crystal	system	theory	remark	result
F_O defect in a-In-Ga-Zn-O with a cation ratio of In:Ga:Zn = 1:3:6	O site, d(O–Ga) = 1.87, 1.95 Å and d(O–Zn) = 1.99, 2.33 Å in the pristine structure	r2SCAN	a learned potential made the glass; not checked against measurements; one site in one model; in a larger cell the conduction band may take its electrons	trap depth E_c − E_t (+1/-1) -0.63 eV
interstitial H in amorphous InGaZnO4 (cooled at 270 K/ps)	mean over samples	HSE06 (relaxed in HSE06)	a learned potential made the glass; not checked against measurements; the RPA puts such levels lower in energy	conduction band minimum minus the (+1/-1) transition level from the lowest formation energy over sites in each charge state (only the hydride included for -1) -0.80 eV